Computed values

At the SevenNet-0 (machine-learned potential) level, Au replacing Mg (AuMg) in Mg6SiO8 (space group Fm-3m, cubic) (1 in 12) shows a substitution energy of 6.97 eV.
According to HSE, BaPb2Nb2O8 (space group R3m, rhombohedral) (remark: doubtful: the cell and its end members may not have kept one structure) has an energy of mixing from Ba3Nb2O8 and Pb3Nb2O8 in the R-3m structure of -7.302 meV/atom.
According to r2SCAN+D3(BJ), a neutral Te monovacancy (VTe) (site 1 of 5) in Pt5S2Se3Te5 (space group P3m1, trigonal) (60-atom cell) has a mean outward shift of the defect site's first shell of neighbours of 0.076 Å and a largest shift of a host atom of 0.258 Å.
According to PET-MAD-S 1.6 (machine-learned potential), YMoN3 (space group C2/c) has an energy of formation of -1.14 eV/atom.